DFT results

Task: estimate the r2SCAN ΔSCF on r2SCAN+rVV10 geometries result for a surface Ru atom (bonded to H and 9 Ru, and to C of the adsorbate; 1.2 Å below the adsorbate-free surface's top heavy atom) beside intact adsorbed Pt(MeCp)Me3 on Ru(0001) with a quarter monolayer of atomic oxygen adsorbed at hcp hollows in a (2×2) arrangement (at a coverage of 0.99/nm²) (remark: its lab check passed, but had no case like this; partly dissociated, with a bond stretched by over 18%).
Answer: Ru 3d5/2 core-electron binding energy (CEBE) from EF on a scale anchored to one measured line 279.64 eV, EB(Ru 3d5/2) − EB(substrate Ru 3d5/2) -0.36 eV, Ru 3d5/2 CLS in the initial-state approximation, relative to the substrate peak -0.34 eV and final-state term of ΔEB(Ru 3d5/2) relative to the substrate peak -0.02 eV

Q: What does RPBE ΔSCF on r2SCAN+rVV10 geometries give for a surface Ru atom (bonded to 6 Al and 4 Ru, and to N of the adsorbate; 0.2 Å above the adsorbate-free surface's top heavy atom; one of 2 alike) beside intact adsorbed NH2 on clean RuAl(110) surface (at a coverage of 1.00/nm²) (remark: its lab check passed, but had no case like this; its calibration, in a metal, may not carry over)?
A: The Ru 3d5/2 core-electron binding energy (CEBE) from EF on a scale anchored to one measured line is 279.05 eV.